{"compound": "tetragonal Tl₂AgScF₆", "space_group": "I4/m", "method": "HSE", "computed band gap [eV]": 4.40}